Formula & Space group & Case & Theory & Remark & Isotropic hyperfine coupling constant of ¹⁷⁷Hf [MHz] & ¹⁷⁷Hf anisotropic hyperfine parameter b (A∥ = a + 2b) [MHz] \\
\hline
monoclinic HfO2 & P21/c & Si on Hf's site next to a vacancy of Hf, charge -3, spin 1/2, about C1 symmetry, nucleus: Hf with 7 O at 2.04 to 2.24 Å, 2.21 Å from the atom with the most spin & DD-PBE0 on HSE06 geometries & the isotropic part lacks core polarization & -17.7 & -0.64 \\